ωB97M-V//ωB97X-D3(BJ) predicts that the bimolecular gas-phase abstraction step SiCl3 + MoCl4 → SiCl4 + MoCl3 (remark: this method missed its lab check on transition metals' reaction enthalpies) has an enthalpy of reaction at 298 K of -143.4 kJ/mol, a Gibbs free energy of reaction at 100 °C and 1 bar of -137.8 kJ/mol, a Gibbs free energy of reaction at 200 °C and 1 bar of -136.5 kJ/mol, a Gibbs free energy of reaction at 300 °C and 1 bar of -135.2 kJ/mol and a Gibbs free energy of reaction at 400 °C and 1 bar of -133.9 kJ/mol.

r2SCAN-D4//ωB97X-D3(BJ) predicts that the gas-phase ligand exchange BBr3 + SiH(CH3)3 → BHBr2 + SiBr(CH3)3 (remark: not checked against measurements) has an enthalpy of reaction at 298 K of -46.5 kJ/mol.

r2SCAN-D4//ωB97X-D3(BJ) predicts that the vapor-phase ligand metathesis of Rh(CH2CHCH2)3 with Zn(C2H5)2 giving Rh(CH2CHCH2)2(C2H5) and Zn(CH2CHCH2)(C2H5) (remark: not checked against measurements) has an enthalpy of reaction at 298 K of 50.2 kJ/mol.

r2SCAN-D4//ωB97X-D3(BJ) gives the gas-phase abstraction Sc(N(CH3)2)3 + NH2 → Sc(CH3NCH2)(N(CH3)2)2 + NH3 (remark: the same calculation in ωB97M-V missed its lab check on transition metals' reaction enthalpies) an enthalpy of reaction at 298 K of -106.9 kJ/mol.

r2SCAN-D4//ωB97X-D3(BJ) gives the gas-phase abstraction TaCl5 + GeH3 → TaCl4 + GeH3Cl (remark: the same calculation in ωB97M-V missed its lab check on transition metals' reaction enthalpies; strong spin-orbit coupling is left out) an enthalpy of reaction at 298 K of -36.8 kJ/mol.

PW6B95-D3(BJ)//ωB97X-D3(BJ) predicts that the homogeneous gas-phase protolytic reaction between SiH2ClN(CH3)2 and HCl producing SiHCl2N(CH3)2 and H2 has an enthalpy of reaction at 298 K of -89.3 kJ/mol.

r2SCAN-D4//ωB97X-D3(BJ) predicts that the gas-phase abstraction Rh(EtCp)(CO)2 + F → Rh(cyclo[C(CHCH3)CHCHCHCH])(CO)2 + HF (remark: the same calculation in ωB97M-V missed its lab check on transition metals' reaction enthalpies) has an enthalpy of reaction at 298 K of -213.6 kJ/mol.

r2SCAN-D4//ωB97X-D3(BJ) predicts that the homogeneous gas reaction in which Co(CH2CHCH2)(CO)2 oxidatively adds H2O to afford CoH(CH2CHCH2)(OH)(CO)2 (remark: the same calculation in ωB97M-V missed its lab check on transition metals' reaction enthalpies; a species has a lower, rearranged form; the path may end in a higher isomer of the product) has an enthalpy of reaction at 298 K of 58.1 kJ/mol.

CCSD(T)//ωB97X-D3(BJ) gives the homogeneous gas-phase protolytic reaction between InH2Cl and H2 producing InH3 and HCl an enthalpy of reaction at 298 K of 114.6 kJ/mol.

ωB97M-V//ωB97X-D3(BJ) gives the gas-phase reaction Ta(N(CH3)2)5 + H → Ta(CH3NCH2)(N(CH3)2)4 + H2 (remark: this method missed its lab check on transition metals' reaction enthalpies) an enthalpy of reaction at 298 K of -66.3 kJ/mol, a Gibbs free energy of reaction at 100 °C and 1 bar of -78.1 kJ/mol, a Gibbs free energy of reaction at 200 °C and 1 bar of -81.6 kJ/mol, a Gibbs free energy of reaction at 300 °C and 1 bar of -85.2 kJ/mol and a Gibbs free energy of reaction at 400 °C and 1 bar of -88.9 kJ/mol.

CCSD(T)//ωB97X-D3(BJ) gives the homogeneous gas-phase protolytic reaction between TiF4 and HBr producing TiBrF3 and HF (remark: the same calculation in ωB97M-V missed its lab check on transition metals' reaction enthalpies) an enthalpy of reaction at 298 K of 23.4 kJ/mol.

CCSD(T)//ωB97X-D3(BJ) gives the gas-phase ligand exchange AlH(CH3CH(CH3)O)(CH3) + BH3 → AlH2(CH3CH(CH3)O) + BH2CH3 (remark: not checked against measurements) an enthalpy of reaction at 298 K of -6.1 kJ/mol.

r2SCAN-D4//ωB97X-D3(BJ) gives the gas-phase protolysis TaH2F3 + H2 → TaH3F2 + HF (remark: the same calculation in ωB97M-V missed its lab check on transition metals' reaction enthalpies) an enthalpy of reaction at 298 K of 175.8 kJ/mol.

ωB97M-V//ωB97X-D3(BJ) predicts that the homogeneous gas-phase protolytic reaction between SiF4 and CH3CH2OH producing SiF3OCH2CH3 and HF has an enthalpy of reaction at 298 K of 24.1 kJ/mol, a Gibbs free energy of reaction at 100 °C and 1 bar of 24.2 kJ/mol, a Gibbs free energy of reaction at 200 °C and 1 bar of 24.8 kJ/mol, a Gibbs free energy of reaction at 300 °C and 1 bar of 25.3 kJ/mol and a Gibbs free energy of reaction at 400 °C and 1 bar of 25.9 kJ/mol.

PW6B95-D3(BJ)//ωB97X-D3(BJ) gives the gas-phase addition RuOF4 + HBr → Ru(OH)BrF4 (remark: not checked against measurements; spin-contaminated) an enthalpy of reaction at 298 K of -4.2 kJ/mol.

PW6B95-D3(BJ)//ωB97X-D3(BJ) gives the vapor-phase ligand metathesis of ScBr3 with SiH2I2 giving ScBr2I and SiH2BrI (remark: not checked against measurements) an enthalpy of reaction at 298 K of 2.6 kJ/mol.